According to PET-OMat-S (machine-learned potential), a Cr-for-Mn substitution (Cr(Mn)) in Fe4MnB2P (Fmmm, No. 69) (1 of 4 replaced) has an energy of substitution of 0.39 eV. According to DFT (r2SCAN), a S-for-Te substitution (S(Te)) in Al3AgAs2Te2 (P-4m2, No. 115) (1 of 8 replaced) has an energy of substitution of -0.93 eV. According to r2SCAN+rVV10, CuMgP (P-62m, No. 189) has a V/N of 14.5 Å3/atom. According to OFR2, a (11-20)-cut slab of Zn2MgP2 (with a thickness of about 8 Å, orientation given in the ordered crystal's own axes) has an ionization energy of 4.59 eV. According to hybrid DFT (HSE06), AlGa4P3Sb2 (Cm, No. 8) has a computed E_g^dir of 1.306 eV. According to r2SCAN+rVV10, a Si-for-O substitution (Si(O)) in IrCa4O6 (R-3c, No. 167) (1 of 24 replaced) has a net spin magnetisation per cell of 2 Bohr magnetons and a maximum local spin moment of 0.424 Bohr magnetons. At the DFT (PBEsol) level, GaZn8Ni6 (R-3, No. 148) shows a V/N of 13.3 Å3/atom. At the DFT (r2SCAN) level, a neutral Al-on-Ag antisite defect (Al(Ag)) (site 3 of 4) in Al3Ag8 (C2/m, No. 12) (33-atom host supercell) shows a DOS within ~0.4 eV of E_F of 0.250 states/eV per atom. According to AM05, a neutral Zn vacancy (site 2 of 3) in MgCdZn3O5 (Cm) (30-atom cell, from the pure elements) (remark: doubtful: it includes the strain energy of another functional's geometry) has a defect formation energy of 6.06 eV. According to DFT (PBEsol), ZnCo2Si (Cmmm, No. 65) (remark: doubtful: it relaxed to a cell whose proportions differ from the given one's by over 8%) has a DOS within ~0.4 eV of E_F of 0.513 states/eV per atom, a Voigt–Reuss–Hill shear modulus of 92.06 GPa, a Young's modulus (Voigt–Reuss–Hill average) of 240.4 GPa, an elastic constant C11 of 342.0 GPa, an elastic constant C12 of 128.1 GPa and an elastic constant C13 of 179.4 GPa. At the DFT (LDA) level, a Hg-for-Ga substitution (Hg(Ga)) in ordered In0.75Ga0.25Se (Pmm2, No. 25) (1 of 4 replaced) shows a computed energy gap between occupied and unoccupied states of 0.000 eV. At the DFT (r2SCAN) level, Ge5Si7 (P2, No. 3) shows a computed width of the largest electronic gap close to E_F of 0.695 eV and a computed energy gap between occupied and unoccupied states of 0.695 eV.